formula & case & functional & remark & CBM weight on V [%] & minority-minus-majority spin splitting of the conduction band minimum (CBM) [eV] \\
\hline
2H-MoSe2 (P63/mmc) with V on 12.5% of the Mo sites (2.0×10²¹ cm⁻³) & bulk layered crystal, periodic array of neutral dopants, at the undoped r2SCAN+rVV10 lattice, no spin-orbit coupling & r²SCAN on r²SCAN+rVV10 geometries & not checked against measurements & 14 & 0.057 \\